{"formula": "CCuNSe", "sg": "P6₃mc, no. 186", "xc": "r²SCAN+rVV10", "energy of formation [eV per atom]": 0.3}
{"formula": "Br₂LiPr", "sg": "P6₃/mmc, no. 194", "xc": "PBEsol, quasi-harmonic to first order", "mean linear thermal expansion at 300 K by PBEsol [10⁻⁶/K]": 29.6, "mean Grüneisen parameter at 300 K by PBEsol": 2.02}
{"formula": "Ba₂CeO₆Zr", "sg": "C2/m, no. 12", "case": "temperature: 300", "xc": "Boltzmann equation in PET-OMat, on a structure that the potential relaxed and DFT didn't", "mean lattice thermal conductivity at 300 K by the Boltzmann equation in a learned potential [W/(m K)]": 1.85, "lattice thermal conductivity in its best direction at 300 K by the Boltzmann equation in a learned potential [W/(m K)]": 2.02, "lattice thermal conductivity in its worst direction at 300 K by the Boltzmann equation in a learned potential [W/(m K)]": 1.72, "ratio of the best direction's lattice thermal conductivity to the worst's at 300 K by the Boltzmann equation in a learned potential": 1.17, "mean lattice thermal conductivity with one isotope of each element at 300 K by the Boltzmann equation in a learned potential [W/(m K)]": 1.85, "mean width of the phonons, as a share of their frequency, at 300 K by the Boltzmann equation in a learned potential [%]": 6.5}
{"formula": "GeHMn₃", "sg": "Pm-3m, no. 221", "xc": "r2SCAN meta-GGA", "density [g/cm³]": 6.97, "energy above competing phases [meV/atom]": -13, "cohesive energy [eV/atom]": 3.32, "states at Fermi level [per eV per atom]": 0.36}
{"formula": "ArAs₂", "sg": "P6₃/mmc, no. 194", "xc": "HSE06 hybrid DFT", "calculated least direct gap [eV]": 2.77}
{"formula": "RbTa₃Te₃", "sg": "P2₁/m, no. 11", "xc": "r²SCAN+rVV10", "net moment [μB per atom]": 0.0}
{"formula": "MgO₃Pb", "sg": "R-3, no. 148", "xc": "HSE06 hybrid DFT", "volume [Å³ per atom]": 12}
{"formula": "TaO(AsO4)", "sg": "Cc", "xc": "r2SCAN meta-GGA", "volume [Å³ per atom]": 14}
{"formula": "CaS₂Sn", "sg": "I4₁/amd, no. 141", "case": "gap: own, wavelength: 589, thickness: 500", "xc": "an independent-particle absorption spectrum (r²SCAN, shifted to r²SCAN+rVV10's gap)", "calculated height of the onset of absorption above the band gap [eV]": 0.04, "spread of the onset of absorption between polarisations [eV]": 1.14, "absorption coefficient at 589 nm [per μm]": 27.20, "limiting solar efficiency of a film 500 nm thick [%]": 24.4, "refractive index at 589 nm": 3.71, "birefringence at 589 nm": 0.663}
{"formula": "CLi₂O₂Ti₂", "sg": "R-3m, no. 166", "xc": "r²SCAN, harmonic", "lowest optical phonon at Γ (negative if imaginary) by r2SCAN [cm⁻¹]": 229, "highest phonon at Γ without the LO shift by r2SCAN [cm⁻¹]": 687, "lowest phonon among the waves that double the cell (negative if imaginary) by r2SCAN [cm⁻¹]": 89, "most imaginary phonon (negative, or 0 if there is none) by r2SCAN [cm⁻¹]": 0, "top of the phonon spectrum by r2SCAN [cm⁻¹]": 691, "mean phonon frequency by r2SCAN [cm⁻¹]": 429}
{"formula": "α-GeSe", "sg": "Pnma, no. 62", "xc": "HSE06 with spin-orbit coupling", "excess of the least direct gap over the band gap by HSE06 with spin-orbit coupling [eV]": 0.09, "narrowing of HSE06's band gap by spin-orbit coupling [eV]": 0.01}
{"formula": "rutile GeO₂", "sg": "P4₂/mnm, no. 136", "xc": "r2SCAN meta-GGA", "density-of-states mass of the electrons [mₑ]": 0.268, "electron mass in the lightest direction [mₑ]": 0.234, "electron mass in the heaviest direction [mₑ]": 0.295, "least vertical distance from the electrons' band to the next, near its edge [eV]": 4.18, "density-of-states mass of the holes [mₑ]": 1.367, "hole mass in the lightest direction [mₑ]": 1.227}